{"compound": "CoNi₅Al", "space_group": "No. 107", "method": "DFT (r2SCAN)", "density of electronic states g(E) within roughly 0.2 eV on either side of the Fermi level [states/eV per atom]": 0.977, "spin polarization near EF [%]": -66.22, "maximum local spin moment [Bohr magnetons]": 1.952}
{"compound": "ScIr₂In", "space_group": "No. 225", "method": "DFT (PBEsol)", "calculated electronic band gap [eV]": 0.00}
{"compound": "Nb₂Co₅NiAl₄", "space_group": "No. 139", "method": "DFT (PBEsol)", "density of electronic states g(E) within roughly 0.4 eV on either side of the Fermi level [states/eV per atom]": 0.590, "isotropic shear modulus μ (Hill approximation) [GPa]": 106.7, "modulus of elasticity (Hill average) [GPa]": 272.2, "stiffness matrix element C11 [GPa]": 330.0, "stiffness matrix element C12 [GPa]": 123.0, "stiffness matrix element C13 [GPa]": 150.9}
{"compound": "MgCdHgSe₃", "space_group": "No. 20", "system": "on the lattice of MgCdHgS3", "method": "PET-MAD-S 1.6+D3(BJ) (machine-learned potential)", "isotropic shear modulus μ (Hill approximation) [GPa]": 14.89, "modulus of elasticity (Hill average) [GPa]": 41.08, "VRH Poisson's ratio": 0.380, "longitudinal wave speed cL in a polycrystal [km/s]": 3.423, "polycrystalline shear wave velocity [km/s]": 1.508, "θD from the mean sound velocity [K]": 175.1}
{"compound": "MgAgGaTe3", "space_group": "Cm", "method": "TASK", "remark": "doubtful", "harmonic mean of the directional hole effective masses [m0]": 0.636}
{"compound": "Cd2GaBiO6", "space_group": "R3", "method": "vdW-DF2", "isotropic shear modulus μ (Hill approximation) [GPa]": 46.80, "modulus of elasticity (Hill average) [GPa]": 122.8, "stiffness matrix element C11 [GPa]": 207.6, "stiffness matrix element C12 [GPa]": 100.3, "stiffness matrix element C13 [GPa]": 64.51, "stiffness matrix element C33 [GPa]": 140.5}
{"compound": "LuInSn₂", "space_group": "No. 129", "system": "+4.5% shear strain between [110] and [001]", "method": "r2SCAN+SOC", "density of electronic states g(E) within roughly 0.2 eV on either side of the Fermi level [states/eV per atom]": 0.423, "strain energy [meV atom⁻¹]": 1.947, "shear stress [GPa]": 0.312}
{"compound": "Pb₂Si₃O₈", "space_group": "No. 12", "method": "DFT (r2SCAN)", "remark": "doubtful: it relaxed to a cell whose proportions differ from the given one's by over 8%", "calculated electronic band gap [eV]": 3.36}
{"compound": "Ca2TaO4", "space_group": "I4/mmm", "method": "SCAN+rVV10", "formation energy per atom [eV atom⁻¹]": -3.10}
{"compound": "ordered GaTe₀.₅S₀.₅", "space_group": "No. 160", "method": "PET-MAD-S 1.6+D3(BJ) (machine-learned potential)", "bulk modulus [GPa]": 32}
{"compound": "RaAgSF", "space_group": "No. 129", "system": "+3% uniaxial strain along [001]", "method": "HSEsol", "calculated minimum direct band gap [eV]": 2.096}
{"compound": "Cd₂GeSiN₄", "space_group": "No. 121", "method": "DFT (PBEsol)", "volume per atom [Å3/atom]": 12.4}
{"compound": "K₅CuSb₂", "space_group": "No. 166", "method": "PET-OMat-S (machine-learned potential)", "formation energy per atom [eV atom⁻¹]": -0.37}
{"compound": "rocksalt YSb", "space_group": "No. 225", "method": "DFT (LDA)", "calculated electronic band gap [eV]": 0.00}
{"compound": "PbMn₂F₆", "space_group": "No. 162", "method": "DFT (PBEsol)", "formation energy per atom [eV atom⁻¹]": -2.28}
{"compound": "BiSO", "space_group": "No. 139", "method": "DFT (LDA)", "lowest Γ-point phonon frequency excluding acoustic modes (imaginary reported as negative) [1/cm]": 64.23}
{"compound": "C8H6S2", "space_group": "P21/c", "system": "+1.2% shear strain between [001] and [010]", "method": "GLLB-SC", "calculated electronic band gap [eV]": 3.76}
{"compound": "Ge₄SiC", "space_group": "No. 156", "system": "-2% biaxial strain in the (0001) plane", "method": "GFN1-xTB (tight binding)", "volume per atom [Å3/atom]": 19.1}
{"compound": "Ge2SeTe", "space_group": "R3m", "system": "R3m order with 55% unlike pairs", "method": "rev-vdW-DF2", "energy measured from that of the R3m ordering with an unlike-pair fraction of 40% [meV atom⁻¹]": 3.260}
{"compound": "Mg3BeN2O", "space_group": "P4/mmm", "method": "MACE-MPA-0 (machine-learned potential)", "volume per atom [Å3/atom]": 10.3}
{"compound": "EuPtGe₃", "space_group": "No. 107", "method": "LDA (VWN)", "remark": "doubtful: the average over energy may be far from the value at the Fermi level itself, and can even change the other way", "density of electronic states g(E) within roughly 0.2 eV on either side of the Fermi level [states/eV per atom]": 0.692, "spin polarization near EF [%]": 52.94}
{"compound": "cubic CdS", "space_group": "No. 216", "method": "DFT (r2SCAN)", "harmonic mean of the directional hole effective masses [m0]": 0.348, "isotropic shear modulus μ (Hill approximation) [GPa]": 17.01, "modulus of elasticity (Hill average) [GPa]": 46.70, "stiffness matrix element C11 [GPa]": 73.29, "stiffness matrix element C12 [GPa]": 55.00, "lab value": "CdS (P63mc): hole mass 0.8 m_e (density-of-states), shear modulus 15 GPa; CdS (hexagonal, P63mc): Young's modulus 42 GPa (polycrystal, 293 K)"}
{"compound": "Ba₂CoZnO₂S₂", "space_group": "No. 156", "system": "+1.2% biaxial strain in the (0001) plane", "method": "DFT (PBEsol)", "maximum local spin moment [Bohr magnetons]": 2.318, "strain energy [meV atom⁻¹]": 1.863, "half-trace of the in-plane stress tensor (compression negative) [GPa]": 1.294}
{"compound": "C4H6Te2", "space_group": "Fdd2", "method": "PBEsol+D3(BJ)", "harmonic mean of the directional hole effective masses [m0]": 1.172}